We ran BEEF-vdW on rescaled rev-vdW-DF2 geometries on the Al-terminated NiAl(100) surface with one Al atom at 5.7 Å depth replaced by Ti (remark: the same calculation in rev-vdW-DF2 missed its lab check on pure metals; the clean slab may be magnetic) and found that its E_sub (Ti replacing Al, solid Ti and Al as references) is 0.56 eV. When Y migration by the vacancy mechanism in TaN (space group P-6m2) (on Ta's site, paired with a vacancy of Ta) is calculated with r2SCAN (remark: this method missed its lab check), the extrinsic diffusion activation energy (fixed vacancy concentration) is 2.96 eV. When a Zn atom (bonded to 5 O; 3.78 Å from the defect) at an O vacancy (charge 0; the missing O was bonded to 1 In and 2 Ga; nearest metals Ga at 1.6 Å, In at 1.7 Å, Ga at 2.2 Å, Zn at 2.9 Å and In at 3.1 Å) in amorphous InGaZnO_x (In/Ga/Zn molar ratio 2/3/1) is calculated with r2SCAN (remark: not checked against measurements; a learned potential made the glass; with the core hole its sign may differ), the Zn 1s binding energy shift in the initial-state approximation, relative to the Zn mean in the pristine film is -0.28 eV and the Zn 1s binding energy shift in the initial-state approximation, relative to the same atom without the defect is -0.04 eV. When a Zn atom (bonded to 5 O; to 4 O without the defect; 3.02 Å from the defect) at interstitial H (charge +1; as a hydroxyl; nearest metals Zn at 2.4 Å, In at 2.6 Å, In at 2.7 Å, In at 2.7 Å and Zn at 3.0 Å) in In-Zn-O in the amorphous phase (In:Zn at. ratio 2:1) is calculated with r2SCAN (remark: not checked against measurements; a learned potential made the glass; includes a lasting rearrangement of the glass; without the cell's charged background, about 0.2 eV higher per unit of positive charge; with the core hole its sign may differ), the Zn 1s binding energy shift in the initial-state approximation, relative to the Zn mean in the pristine film is -0.12 eV and the Zn 1s binding energy shift in the initial-state approximation, relative to the same atom without the defect is -0.18 eV. We ran G0W0@ωB97X-D3(BJ)//ωB97X-D3(BJ) on gaseous SiMe(NCO) (name: (isocyanato)(methyl)silicon) (remark: not checked against measurements) and found that its binding energy of the occupied level numbered 9 from the HOMO, degenerate sets counted once is 22.9 eV, its binding energy of the occupied level numbered 10 from the HOMO, degenerate sets counted once is 28.9 eV and its binding energy of the occupied level numbered 11 from the HOMO, degenerate sets counted once is 34.1 eV. When a Ga atom (in C2H6Ga; bonded to 2 C, and to N and Ti of the surface) of the adsorbed product of the step GaMe3 → GaMe2* + Me* on bare TiN(100) (coverage 0.86 per nm²) is calculated with PBEsol ΔSCF on r²SCAN+rVV10 geometries (remark: its lab check passed, but had no case like this; the program warned about the relaxation's electronic state; its calibration, in a metal, may not carry over; the product may have lower forms), the Ga 2p3/2 BE (vs. EF, one-point calibration to experiment) is 1116.18 eV. We ran harmonic transition-state theory on RPBE//rev-vdW-DF2 on CH3CH2OH(ads) → CH2CH2OH(ads) + H(ads) on Mo(110) at a CH2CHCH2 precoverage of 2.7 nm⁻² (1.12 nm² cell) and found that its log10(k_rev/s⁻¹) at 300 °C, per site at unit coverages is 5.5. When an O atom (of a hydroxyl; neighbours Ga at 1.91 Å (which has 4 O), In at 2.29 Å (6 O), In at 2.33 Å (6 O); H at 0.991 Å; 0.99 Å from the defect) at interstitial H (charge +1; as a hydroxyl; nearest metals Ga at 2.4 Å, Ga at 2.5 Å, In at 2.5 Å, Ga at 2.6 Å and In at 2.8 Å) in In-Ga-O in the amorphous phase (In:Ga at. ratio 1:2) (1 eV broadening, energy scale calibrated to ZnO's measured peak) is calculated with LAK with a full core hole on r²SCAN geometries (remark: not checked against measurements; a learned potential made the glass), the cross section at the 1st of 3 maxima in the O K-edge NEXAFS spectrum is 1.02 Mb, the σ_peak (O K-edge, 2nd of 3 peaks) is 1.13 Mb and the photoabsorption cross-section σ at the 3rd of 3 O K-edge peaks is 1.07 Mb. When (Li, Y) co-doped layered hexagonal ZnO with 8.33% Li and 8.33% Y on the cation sites, layers held flat (stress-free, one quasi-random Zn40Li4Y4O48 cell) is calculated with r2SCAN (remark: not checked against measurements), the E − Ewz is 71.3 meV per formula unit. When Ge_i migration in iridium dioxide (IrO2) (space group P4_2/mnm) is calculated with PBEsol on r²SCAN geometries (remark: not checked against measurements), the energy barrier for migration parallel to [001] is 1.15 eV, the upper limit on the migration energy for diffusion in all three dimensions is 1.94 eV and the highest saddle-point energy along the Ge diffusion path relative to bulk Ge is 4.58 eV. We ran harmonic transition-state theory on RPBE//rev-vdW-DF2 on CH3CH2OH(ads) → CH2CH2OH(ads) + H(ads) on Ru(0001) at a CH2CHCH2 precoverage of 2.9 nm⁻² (1.02 nm² cell) (remark: any barrier to entering the layer is left out) and found that its log10 of the reactive sticking coefficient at 300 °C, neglecting site blocking by the layer is -18.5. When an O atom (bonded to 2 In and 1 Ga; 3.09 Å from the defect) at an O vacancy holding one H (charge -1; as H on metal; the missing O was bonded to 2 In and 2 Ga; nearest metals Ga at 1.7 Å, Ga at 1.9 Å, In at 2.9 Å, In at 3.4 Å and In at 3.4 Å) in amorphous In-Ga-Zn oxide (In:Ga:Zn = 3:2:1) is calculated with r2SCAN (remark: not checked against measurements; a learned potential made the glass; it may ionize in a larger cell; metals trap two of the electrons, and in HSE06 such forms are almost never as stable as charge +1; includes a lasting rearrangement of the glass; without the cell's charged background, about 0.2 eV higher per unit of positive charge; with the core hole its sign may differ), the O 1s binding energy shift in the initial-state approximation, relative to the O mean in the pristine film is -0.31 eV and the O 1s binding energy shift in the initial-state approximation, relative to the same atom without the defect is 0.61 eV.